Calculated properties

compound	symmetry	case	theory	remark	result
Al1 In1 Zr2	I4/mmm	(100)-oriented surface, 8.6 Å thick layer	optB88-vdW	-	E_vac − E_F 3.60 eV
C5 Nb2 Ta2 Ti1	R3m	Zr at the Nb position (ZrNb) (site 2 of 2), site fraction 1/8	MACE-MPA-0 (machine-learned potential)	-	substitution energy E_sub -0.66 eV
Ba2 Ga1 Se1	Cmcm	-	PET-OMAD-S (machine-learned potential)	-	ΔH_f -1.17 eV atom⁻¹
Ga1 La1 N1 Pt1	P4/nmm	neutral Ga on the La site (GaLa), relative to the pure elements, supercell of 32 atoms	OFR2	doubtful: it includes the strain energy of another functional's geometry	formation enthalpy 4.50 eV
Bi2Sb4Se3Te6	Cm	sheet, 2 layers	rVV10	-	hole eff. mass (directional harmonic avg.) 0.254 m_0
Cu2 Pd1 Si1	Fmmm	-	r²SCAN	-	computed band gap 0.00 eV
TaCrB4	P6/mmm	(11-20) surface, 9.2 Å film	PBEsol	-	density of electronic states g(E) within roughly 0.2 eV on either side of the Fermi level 0.444 states/eV per atom; spin polarisation near the Fermi level 3.25 %; maximum atom-resolved spin moment 1.161 μB
Ca2Au2Al	-	(100) film, about 15 Å thick (on the ordered crystal's own axes)	r²SCAN	-	E_vac − E_F 2.67 eV